| Compound | Symmetry | Case | Method | Remark | Result |
|---|---|---|---|---|---|
| β-Si₃N₄(10-10) with NH₂ and NH coverages of 4.5 and 4.5 nm⁻² | - | band of the C-H stretch of CH3 bonded to N (the lower in wavenumber of 2 such; 3 modes per cell) at the reacting site after the step N-H* + Hf(NMe2)4 → N-Hf(NMe2)3* + HNMe2, 1.3 nm² supercell | rev-vdW-DF2 | such values missed their lab check in r2SCAN+rVV10; the product may have lower forms | harmonic wavenumber (intensity-weighted mean) 2808 cm-1 |
| H/Si(100)-(2×1) at 1 ML coverage (one H on each dimerized Si) | - | band of the bend of CH bonded to two C and Hf (the 6th highest in wavenumber of 6 such; 2 modes per cell) at the reacting site after the step Si-H* + Hf(MeCp)2Me(OMe) → Si-Hf(MeCp)2(OMe)* + CH4, 1.2 nm² supercell | r²SCAN+rVV10 | the product may have lower forms | harmonic wavenumber (intensity-weighted mean) 805 cm-1; harmonic wavenumber with D in place of H 614 cm-1 |
| (101) surface of α-cristobalite SiO₂ with 4.9 Q³ silanols/nm² | - | band of the O-H stretch of weakly hydrogen-bonded OH bonded to Si (the lower in wavenumber of 2 such; one mode per cell) at the reacting site after the step O-Hf(C5H5)(OH)2* + H2O → O-Hf(OH)3* + CpH (earlier: HfCp(NMe2)3 binds at O-H and loses NMe2 as HNMe2, then H2O replaces the grafted group's NMe2 with OH, releasing HNMe2 (twice)), 1.6 nm² supercell | rev-vdW-DF2 | such values missed their lab check in r2SCAN+rVV10; the product may have lower forms | harmonic wavenumber 3564 cm-1 |
| wurtzite GaN | P63mc | Mn on Ga's site next to P on N's site, charge +1, Cs but nearly C3v symmetry, local vibrational mode: the highest of 3, mainly a stretch of Mn-P, in a phonon gap | DFT-r2SCAN | its lab check passed, but had no case like this | harmonic wavenumber 458 cm-1 |
| a-HfO₂ (6.7 OH/nm²) | - | gain peak (mostly the O-H stretch of weakly hydrogen-bonded OH bonded to two Hf; the lower in wavenumber of 2 such) in the infrared difference spectrum (after less before, reacting groups only, field normal to the surface, 20 cm-1 line width) of the step O-H* + HfCl4 → O-HfCl3* + HCl, 1.2 nm² supercell | r²SCAN+rVV10 | such values missed their lab check in r2SCAN+rVV10; one small patch, and a learned potential made the glass; the product may have lower forms | harmonic wavenumber 3676 cm-1 |
| a-InGaZnO₄ (6.9 OH/nm²) | - | band of the umbrella of SiH3 bonded to O (mixed with the antisymmetric deformation of SiH3 bonded to O; one mode per cell) at the reacting site before the step O-H* + O-SiH3* → (O)2SiH2* + H2 (earlier: SiH3(NiPr2) binds at O-H and loses NiPr2 as HNiPr2), 1.2 nm² supercell | DFT-PBEsol | such values missed their lab check in r2SCAN+rVV10; one small patch, and a learned potential made the glass | harmonic wavenumber 926 cm-1 |
| ZB gallium monoarsenide | - | vacancy–H complex (Vac_Ga–Hᵢ), charge -2, C3v symmetry, local vibrational mode: the highest of 2, mainly a stretch of As-H | PBEsol at r²SCAN's lattice | - | harmonic wavenumber (64-site cell, one k-point) 1993 cm-1 |
| clean Ru(0001) | - | gain peak (mostly the umbrella of CH3 bonded to two Ru) in the infrared difference spectrum (after less before, reacting groups only, field normal to the surface, 20 cm-1 line width) of the step AlMe3 → AlMe2* + Me*, 1.0 nm² supercell | r²SCAN+rVV10 | such values missed their lab check in r2SCAN+rVV10; the product may have lower forms | harmonic wavenumber 1336 cm-1 |